DFT results

low-density a-InGaZnO4 (ρ = 5.24 g/cm³), Zn atom (with a share of the trapped electrons; neighbours O at 1.90, 1.93, 1.97 and 2.24 Å; nearest metal Ga at 3.19 Å; 2.46 Å from the defect) at an O vacancy (charge 0; the missing O was bonded to 2 In and 2 Zn; nearest metals In at 1.8 Å, In at 2.2 Å, Zn at 2.5 Å and Zn at 2.6 Å) / LAK on r2SCAN geometries (remark: such values missed their lab check; a learned potential made the glass) / ⁶⁷Zn quadrupolar coupling constant C_Q: 32.0 MHz / quadrupolar asymmetry parameter η_Q: 0.39